Simulation summary

Within r²SCAN+rVV10, C11H17Br2N3Zn in P-1 is found to have an electron DOS effective mass of 9.1 m_e, a conduction-band effective DOS at 300 K of 6.9e+20 cm^-3, an energy separation to the next conduction band of 0.02 eV, a hole effective mass mh* of 14 m_e, a hole DOS mass mdh of 8.9 m_e and an effective density of states in the valence band at 300 K of 6.7e+20 cm^-3. B4Ba2O11Sc2 in C2/c was studied in r²SCAN shifted to the HSE06 gap, where its refractive index at 35° from [001] at a wavelength of 589 nm equals 1.76, its RI at 589 nm (along b) equals 1.78 and its index of refraction at 589 nm along a principal axis tilted 24° from a equals 1.79.